Computed values

r2SCAN predicts that neutral V_Zn (site 1 of 3) in MgO4Zn3 (P3m1) (calculated in a cell of 32 atoms) has a total spin moment ms of the cell of 1.902 μ_B and a maximum local spin moment of 0.389 μ_B.
PBE predicts that a neutral C vacancy in SnSi3C4 (P-43m) (32-atom cell) (remark: doubtful: the moment doesn't fit the electron count, so bands are partly filled on this k-mesh) has a total spin moment ms of the cell of 1.887 μ_B and a maximum local spin moment of 0.128 μ_B.
PBE gives Bi substituting for Ti (site 2 of 2) in SrPbTi2O6 (P4mm) (25% Bi) (remark: doubtful: the moment doesn't fit the electron count, so bands are partly filled on this k-mesh) a total spin moment ms of the cell of 0.655 μ_B and a maximum local spin moment of 0.126 μ_B.
PBEsol predicts that C substituting for N in Li2PNO2 (Cmc21) (12.5% C) has a total spin moment ms of the cell of 1 μ_B and a maximum local spin moment of 0.342 μ_B.
HSEsol gives neutral Ga_i in Al3AsGa2Sb4 (Cm) (calculated in a cell of 30 atoms) (remark: doubtful) a total spin moment ms of the cell of 0.499 μ_B and a maximum local spin moment of 0.026 μ_B.
PBE0 predicts that neutral S on the Re site in tetragonal ReSTe (I4̄m2) (24-atom supercell) (remark: doubtful) has a total spin moment ms of the cell of 0.500 μ_B and a maximum local spin moment of 0.255 μ_B.
PBE gives In_Pb (site 2 of 2) in Pb3Se4Sn (R-3m) (1 of 12 replaced) (remark: doubtful: the moment doesn't fit the electron count, so bands are partly filled on this k-mesh) a total spin moment ms of the cell of 0.640 μ_B and a maximum local spin moment of 0.112 μ_B.
PBE+D3(BJ) gives Cl substituting for S in In2Ga2SSe3 (P3m1) (1 in 4) (remark: doubtful: the moment doesn't fit the electron count, so bands are partly filled on this k-mesh) a total spin moment ms of the cell of 0.556 μ_B and a maximum local spin moment of 0.051 μ_B.
PBE gives Sb_S in CCsNS (Pnma) (doped with 25% antimony) a total spin moment ms of the cell of 1 μ_B and a maximum local spin moment of 0.107 μ_B.
PBE+D2 predicts that Ti_Sc (site 2 of 2) in In3N7Sc4 (R-3m) (doped with 25% titanium) (remark: doubtful) has a total spin moment ms of the cell of 0.156 μ_B and a maximum local spin moment of 0.076 μ_B.
WC gives neutral V_Zn in MgO2Zn (R-3m) (calculated in a cell of 28 atoms) (remark: doubtful: the moment doesn't fit the electron count, so bands are partly filled on this k-mesh) a total spin moment ms of the cell of 1.849 μ_B and a maximum local spin moment of 0.130 μ_B.
PBEsol predicts that a neutral N interstitial in wurtzite InN (P63mc) (36-atom cell) (remark: doubtful: the moment doesn't fit the electron count, so bands are partly filled on this k-mesh) has a total spin moment ms of the cell of 1.519 μ_B and a maximum local spin moment of 0.434 μ_B.